Ni₃GeSe₄ (space group Amm2); HSE06; mean density of states in a window of roughly ±0.4 eV centred on EF: 0.553 states/eV per atom
TaRhNi₄ (space group F4̄3m); v2-sregTM; mean density of states in a window of roughly ±0.4 eV centred on EF: 1.083 states/eV per atom
La4Au3Li (space group Pmm2); WC; mean density of states in a window of roughly ±0.4 eV centred on EF: 1.029 states/eV per atom
θ-Al2Cu (space group I4/mcm), Mg substituting for Cu, 25% Mg; PBEsol; mean density of states in a window of roughly ±0.4 eV centred on EF: 0.315 states/eV per atom